According to DFT-r2SCAN, orthorhombic Pd6Cu2Ga in Fmmm has an optical reflectivity R at 450 nm of 54 %, an optical reflectivity R at 550 nm of 59 %, an optical reflectivity R at 633 nm of 63 % and an optical reflectivity R at 650 nm of 64 %.